We ran r2SCAN+rVV10 on one triplet O2 molecule in amorphous SiO2 (at one cell's lowest site, centred 3.11 Å from the nearest atom of the undisturbed glass, closest contact O to O 3.08 Å, at rest) (remark: a learned potential made the glass; the search can miss sites where the gas takes an electron or reacts) and found that its guest harm. vib. freq. (highest, glass fixed) is 1630 cm-1, its 2nd largest harmonic wavenumber of the guest species with the host immobilized is 90 cm-1, its harmonic wavenumber ν̃ of the 3rd highest guest mode in a rigid glass matrix is 80 cm-1, its 4th highest harmonic frequency from the guest-only partial Hessian is 60 cm-1, its 5th highest harmonic frequency from the guest-only partial Hessian is 60 cm-1 and its 6th highest harmonic frequency from the guest-only partial Hessian is 40 cm-1.